Calculations on a freestanding 0.69-nm-thick (100)-oriented thin film of niobium monoarsenide (I4₁md, #109) (4-atomic-layer film with current flowing along [001] at 300 K) with r2SCAN meta-GGA (remark: not checked against measurements; magnetic here, unlike the bulk, perhaps spuriously; functionals differ widely on its moments; another spin state competes) yield a ballistic conductance per unit width of 1.78 G₀/nm, a G_ballistic/A of 0.199 ×10¹⁵ S/m², a ballistic G/A as a fraction of the bulk value of 9.60, a bulk-normalized conductivity (CRTA, same τ as bulk) of 7.72 and a majority-spin fraction of the ballistic conductance of 51 %.